Computed values

Formula & Symmetry & Case & Method & Remark & Result \\
\hline
BaMnPBi & I4/mmm & - & MACE-MPA-0 (machine-learned potential) & not the ground state & shear modulus (VRH average) 25.09 GPa; modulus of elasticity (Hill average) 59.69 GPa; second-order elastic constant C$_{11}$ 66.52 GPa; second-order elastic constant C$_{12}$ 10.55 GPa; second-order elastic constant C$_{13}$ 16.04 GPa; second-order elastic constant C$_{33}$ 70.88 GPa \\
InY$_{5}$N$_{6}$ & C2/m & keeping the Sc$_{5}$InN$_{6}$ lattice & DFT-PBEsol & - & average nearest-neighbor distance 2.240 Å; average nearest-neighbor distance at the 6-coordinate Y site 2.252 Å \\
diopside (MgCaSi$_{2}$O$_{6}$) & C2/c & -2% (001) biaxial strain & HSE06@PBE & - & theoretical energy gap 7.44 eV \\
CrNbTiN$_{3}$ & P3m1 & - & DFT-PBEsol & - & length of lattice vector a 3.007 Å; unit cell dimension c 7.214 Å; density 6.900 g/cm^3; average nearest-neighbor distance 2.088 Å \\